r2SCAN+D3(BJ) gives rhenium on the copper site in chalcopyrite CuBS2 (1 out of 8) a substitution energy E_sub of 4.02 eV.

PBEsol predicts that Ag substituting for Cd (site 1 of 4) in Cd4Zn3Te7 (space group R3m) (1 in 12) has a substitution energy E_sub of 1.09 eV.

HSE06+D3(BJ) gives phosphorus on the sulfur site (site 5 of 7) in W3Mo2S7Se3 (space group Cm) (1 out of 14) (remark: doubtful: it includes the strain energy of another functional's geometry) a substitution energy E_sub of 2.04 eV.

r²SCAN gives silicon on the antimony site in CdSb2 (space group I4_122) (1 out of 16) a substitution energy E_sub of 1.42 eV.

MS-PBEl predicts that In substituting for Ga in BaMg2Ag2Ga2 (space group R-3m) (1 in 8) (remark: doubtful: it includes the strain energy of another functional's geometry) has a substitution energy E_sub of 0.06 eV.

PBEsol predicts that strontium on the sodium site (site 1 of 2) in Na2MnSiO4 (space group Pc) (1 out of 8) has a substitution energy E_sub of -0.15 eV.

LDA predicts that Cl substituting for Se (site 3 of 3) in In6GaTe4Se3 (space group Cm) (1 in 9) (remark: doubtful: it includes the strain energy of another functional's geometry) has a substitution energy E_sub of -0.47 eV.

HSE06 predicts that V substituting for Hf (4-fold site) in Hf2Ti6C5 (space group Cm) (1 in 4) has a substitution energy E_sub of 0.32 eV.

PET-MAD-S 1.6 (machine-learned potential) gives gallium on the silicon site (site 4 of 5) in MoSi5C6 (space group P3m1) (1 out of 20) a substitution energy E_sub of 1.77 eV.

HSE06 predicts that silicon on the arsenic site in Sc3AsS2 (space group P-3m1) (1 out of 4) has a substitution energy E_sub of 1.53 eV.

MACE-MPA-0 (machine-learned potential) gives palladium on the gold site (site 2 of 3) in La2Au4Ga3Al (space group C222) (1 out of 12) a substitution energy E_sub of -0.33 eV.

r²SCAN gives iridium on the gallium site in wurtzite GaP (space group P6_3mc) (1 out of 18) a substitution energy E_sub of 2.00 eV.

r²SCAN predicts that antimony on the niobium site in palmierite-type Ba3Nb2O8 (1 out of 4) has a substitution energy E_sub of 5.41 eV.

PBEsol+D3(BJ) gives indium on the mercury site in Li2HgBr4 (space group P-42m) (1 out of 4) (remark: doubtful: it includes the strain energy of another functional's geometry) a substitution energy E_sub of -0.13 eV.

PET-MAD-S 1.6 (machine-learned potential) gives sulfur on the chlorine site (site 4 of 4) in W2NCl8 (space group P-1) (1 out of 24) (remark: doubtful: it includes the strain energy of another functional's geometry) a substitution energy E_sub of 0.96 eV.

PET-MAD-S 1.6 (machine-learned potential) predicts that lead on the tin site (9-fold site) in LaRh6Sn4 (space group P-6m2) (1 out of 12) has a substitution energy E_sub of 1.28 eV.

TM predicts that bismuth on the tellurium site (10-fold site) in La2STe2 (space group Cmc2_1) (1 out of 12) (remark: doubtful: it includes the strain energy of another functional's geometry) has a substitution energy E_sub of 2.26 eV.

TM predicts that arsenic on the silicon site (next to 4 C) in Si2C (space group I-4m2) (1 out of 20) (remark: doubtful: it includes the strain energy of another functional's geometry) has a substitution energy E_sub of 2.88 eV.

HSE06 gives lead on the indium site (3-fold site) in Ba3In5 (space group P6_3/mmc) (1 out of 20) a substitution energy E_sub of -0.26 eV.

r²SCAN predicts that tin on the silicon site (next to 2 Ge and 2 Si) in Ge3Si5 (space group P-4m2) (1 out of 20) has a substitution energy E_sub of 0.46 eV.

r²SCAN gives Au substituting for Pt in BaSrPt (space group F-43m) (1 in 8) (remark: doubtful) a substitution energy E_sub of 0.52 eV.

PBEsol gives Se substituting for O in KTaO3 (space group Pm-3m) (1 in 24) a substitution energy E_sub of 5.88 eV.

AM05 predicts that potassium on the scandium site in wolframite-type ScNbO4 (1 out of 8) (remark: doubtful: it includes the strain energy of another functional's geometry) has a substitution energy E_sub of 9.76 eV.

mBEEF gives zinc on the magnesium site (site 3 of 3) in Mg5In (space group C2/m) (1 out of 45) (remark: doubtful: it includes the strain energy of another functional's geometry) a substitution energy E_sub of 0.02 eV.